Within SCC-DFTB (tight binding), the (001) surface of Ag (Fm-3m) (6.1 Å film) is found to have a γ_surf of 1.26 J/m^2. Measurements on Ag (Fm-3m) find a mean surface energy of 1.14 J/m² (crystal-vapour).
Within DFT-PBEsol, a two-dimensional (2D) nanosheet of 1T-platinum(IV) selenide (P-3m1) (3-layer) (remark: doubtful) is found to have a DOS within ~0.2 eV of E_F of 0.178 states/eV per atom.
Within DFT-PBEsol, HfWN2 (P-6m2) is found to have a DOS within ~0.2 eV of E_F of 0.169 states/eV per atom, an average Fermi velocity of 2.747 10⁵ m/s, a G_Hill of 209.4 GPa, a VRH Young's modulus of 515.7 GPa, a single-crystal elastic constant C11 of 600.9 GPa and a single-crystal elastic constant C12 of 190.6 GPa.
Copper substituting for zinc in ordered Mg0.75Zn0.25O (P2/m) (1 of 4 replaced) was studied in DFT (r2SCAN), where its calculated width of the largest electronic gap close to E_F equals 1.741 eV and its calculated ε(lowest unoccupied) − ε(highest occupied) equals 0.726 eV.
Within DFT (r2SCAN), gallium substituting for germanium (7-fold site) in TaBGe2 (P3m1) (1 of 18 replaced) (remark: doubtful) is found to have a mean dopant–nearest-neighbour distance of 2.158 Å.
A (110)-oriented slab of indium(II) telluride (t ≈ 11 Å, outermost In atoms replaced with Cd) was studied in DFT-PBE, where its mean nearest-neighbour (NN) spacing equals 3.009 Å, its thickness between the outermost atoms equals 8.813 Å and its d_NN between a substituted site and the rest of the film equals 2.948 Å.
The (100) surface of VS2 (P42/mnm) (8.5 Å film) was studied in DFT-PBE, where its DOS within ~0.2 eV of E_F equals 0.937 states/eV per atom.
Within DFT-PBEsol, CoAgCu2 (Pmm2) is found to have a bulk modulus B of 157 GPa.
Within DFT-PBEsol, a (10-10)-oriented slab of tantalum(III) nitride (film thickness ~8 Å) is found to have a DOS within ~0.2 eV of E_F of 0.375 states/eV per atom.
Within DFT (LDA), the (11-20) face of ordered AlP0.2As0.6Sb0.2 (R3m) (4.0 Å thick film) (remark: doubtful: it includes the strain energy of another functional's geometry) is found to have a γ_surf of 0.74 J/m^2.
Neutral antisite tellurium on the indium sublattice (site 1 of 3) in ordered In0.5Ga0.5Te (Pm) (24-atom cell, μ_i = μ_i(pure element)) was studied in DFT-PBEsol (remark: doubtful), where its E_f equals 0.79 eV.
Within SCAN, a neutral Pd vacancy in FePdSi4 (R-3m) (24-atom cell) is found to have a DOS within ~0.4 eV of E_F of 0.340 states/eV per atom.
Germanium substituting for phosphorus in Ga4N3P (P3m1) (1 of 4 replaced) was studied in DFT-PBE (remark: doubtful), where its DOS within ~0.4 eV of E_F equals 0.080 states/eV per atom.
Neutral antisite platinum on the antimony sublattice in half-Heusler MnPtSb (periodic cell with 24 atoms) was studied in DFT (r2SCAN), where its DOS within ~0.4 eV of E_F equals 0.338 states/eV per atom, its spin polarisation in the vicinity of the Fermi level equals 16.08 %, its M_tot per cell equals 33.27 μ_B and its maximum local spin moment equals 4.135 μ_B.
Carbon substituting for nitrogen (site 2 of 3) in Al5GaN6 (P31m) (5.56% C substitution) was studied in DFT-PBEsol, where its M_tot per cell equals 1 μ_B and its maximum local spin moment equals 0.538 μ_B.
Within rev-vdW-DF2, 2H-molybdenum(IV) selenide is found to have a lattice parameter a of 3.304 Å and a lattice parameter c of 13.03 Å. Experimentally, MoSe2 (P63/mmc) has a = 3.3, c = 12.8 Å (hexagonal).